Calculations on monoclinic NiAl5 (001) in #10 (film thickness 13.1 Å) with GGA-PBEsol (remark: doubtful: the cells may differ in a second way, such as a distortion that only some of them made, so their differences needn't come from the stated change) yield a work function of 4.11 eV.

Calculations on the (111) surface of fluorite-type CoSi2 in Fm-3m (15.3 Å film) with WC yield a work function of 5.06 eV. When CoSi2 (Fm-3m) is measured, the work function is 4.4 eV (approximate mid-value of reported values).

With GGA-PBEsol, we obtain for the (11-20) surface of MoCoNiSi3 in R3m (3.8 Å film) a work function of 4.87 eV.

Calculations on the neutral point defect V_Sb (site 2 of 2) in a sheet of GeSb2Se4 (28-atom host supercell) with LDA (remark: doubtful) yield a work function of 5.96 eV.

Calculations on the (100) surface of NbPSe in Immm (3.4 Å film) with r²SCAN yield a work function of 4.29 eV.

Calculations on the (110) surface of Heusler Ni2MnSn in Fm-3m (4.2 Å film) with r2SCAN+rVV10 yield a work function of 4.46 eV.

With GGA-PBEsol, we obtain for tetragonal Ni3Fe (100) in #139 (film thickness 5.3 Å) a work function of 4.56 eV.

Calculations on a two-dimensional crystal of monoclinic Ta2MoReS8 in #8 (number of layers: 1) with PBE+D3(BJ) yield a work function of 5.43 eV.

Calculations on orthorhombic CoFe (001) in #74 (film thickness 7.9 Å) with GGA-PBEsol yield a work function of 5.01 eV.

With r²SCAN, we obtain for the (010) surface of TaNb2WO8 in Cmm2 (7.0 Å film) a work function of 4.97 eV.

Calculations on the (001) surface of B20 MnSi in P213 (6.8 Å film) with LDA yield a work function of 4.33 eV.

Calculations on trigonal Ag2In3 (0001) in #164 (film thickness 5.8 Å) with r2SCAN+D4 (remark: doubtful) yield a work function of 4.12 eV.

With LDA, we obtain for the neutral point defect V_Br in a sheet of TiPBr (36-atom host supercell) (remark: doubtful) a work function of 4.30 eV.

With optB88-vdW, we obtain for the (110) surface of TiZrN2 in P4/mmm (8.8 Å film) a work function of 2.56 eV.

With LDA, we obtain for the (0001) surface of WPb2 in P6222 (5.1 Å film) a work function of 3.99 eV.

Calculations on a two-dimensional crystal of monoclinic Nb4FeSe8 in #12 (thickness of 2 layers) with PBE+D3(BJ) (remark: doubtful) yield a work function of 5.41 eV.